Calculated properties

According to HSE, monoclinic Co$_2$NiAl$_3$ (space group C2/m) has a density of states within about 0.2 eV of the Fermi level of 0.220 states/eV per atom, a shear modulus (Hill average) of 99.17 GPa, a Young's modulus (Hill average) of 249.8 GPa, a Poisson's ratio (Hill average) of 0.260, a longitudinal speed of sound in a polycrystal of 7.091 km/s and a transverse speed of sound in a polycrystal of 4.040 km/s.
According to AM05+SOC, NbTiS3Te (space group P3m1) has a density of states within about 0.2 eV of the Fermi level of 0.775 states/eV per atom.
According to PBEsol+SOC, cubic YGdAl$_4$ (space group F-43m) has a density of states within about 0.2 eV of the Fermi level of 0.585 states/eV per atom, a largest spin moment on one atom of 6.871 μB and a largest orbital moment on one atom, in size of 0.035 μB.
At the r²SCAN level, tetragonal Mg$_2$ScCu (space group P4mm) shows a density of states within about 0.2 eV of the Fermi level of 0.501 states/eV per atom, a Drude plasma energy (mean over directions) of 5.580 eV, a Drude plasma energy (in the basal plane) of 5.657 eV, a Drude plasma energy (along c) of 5.423 eV, a resistivity times mean free path, ρλ (mean over directions) of 11.53 10⁻¹⁶ Ω m² and a resistivity times mean free path, ρλ (in the basal plane) of 11.44 10⁻¹⁶ Ω m².
At the HSE level, tetragonal ZrSi$_2$ (zirconium disilicide) (space group I4/mmm) shows a density of states within about 0.2 eV of the Fermi level of 0.606 states/eV per atom and a mean Fermi velocity of 5.901 10⁵ m/s.
At the BEEF-vdW level, trigonal PtSeTe (space group P-3m1) (-2.25% [1-100] uniaxial strain, lateral dimensions fixed) shows a density of states within about 0.2 eV of the Fermi level of 0.406 states/eV per atom, an energy relative to the unstrained cell of 5.247 meV/atom and a uniaxial stress, positive in tension of -3.122 GPa.
According to GGA-PBEsol, cubic RhNiCu$_2$ (space group Fm-3m) has a density of states within about 0.2 eV of the Fermi level of 1.391 states/eV per atom, a mean Fermi velocity of 1.803 10⁵ m/s, a spin polarisation near the Fermi level of -64.37 %, an elastic constant C11 of 196.0 GPa, an elastic constant C12 of 209.8 GPa and an elastic constant C44 of 122.5 GPa.
According to DFT-LDA, PtPd3Ge2Si2 (space group Amm2) (on the lattice of PtNi3Ge2Si2) has a density of states within about 0.2 eV of the Fermi level of 0.197 states/eV per atom.
According to DFT-LDA, orthorhombic Cu$_2$In (space group Cmcm) ((001) in-plane biaxial strain of +1.5%, no out-of-plane cell relaxation) has a density of states within about 0.2 eV of the Fermi level of 0.266 states/eV per atom, an energy relative to the unstrained cell of 4.237 meV/atom and a mean in-plane stress, positive in tension of 3.043 GPa.
According to HSE, hexagonal ZrPdSn (space group P6$_3$mc) has a density of states within about 0.2 eV of the Fermi level of 0.211 states/eV per atom.
According to optB88-vdW, rhombohedral Ti$_3$Mo$_2$ (space group R-3m) (biaxially strained by -1% in the (0001) plane) has a density of states within about 0.2 eV of the Fermi level of 1.344 states/eV per atom, an energy relative to the unstrained cell of 2.958 meV/atom and a mean in-plane stress, positive in tension of -2.791 GPa.
At the WC level, monoclinic HfTaIr$_2$ (space group Pm) shows a density of states within about 0.2 eV of the Fermi level of 0.602 states/eV per atom and a mean Fermi velocity of 3.914 10⁵ m/s.